When a top Ti atom (originally bonded to 5 O) carrying 1 dmae (the surface has 1 H on its O atoms; dmae = 2-dimethylaminoethoxide) on pristine rutile TiO2(110) (1.15 nm² supercell) is calculated with r²SCAN+rVV10 (remark: sensitive to the slab's thickness), the Bader atomic charge of Ti is 2.36 e, the total Bader charge of the ligands is -0.40 e, the outward relaxation of the Ti atom is 0.42 Å, the shortest bond length between the Ti atom and the surface is 1.96 Å and the remaining surface coordination of the Ti atom, ligands excluded is 5.